1. GeInSr2 (space group P2_1/m, monoclinic): r²SCAN shear modulus 25.3 GPa, Young's modulus 61.3 GPa, Poisson ratio 0.21, density 4.62 g/cm³, hydrostatic bulk modulus 35.4 GPa, universal anisotropy index 0.23
2. CoLa6Ru (space group R-3, rhombohedral): r²SCAN states at the Fermi level per eV per atom of its element (La 5d) 0.86, states at the Fermi level per eV per atom of its element (La 4f) 0.079, states at the Fermi level per eV per atom of its element (Co 3d) 0.30, states at the Fermi level per eV per atom of its element (Ru 4d) 0.23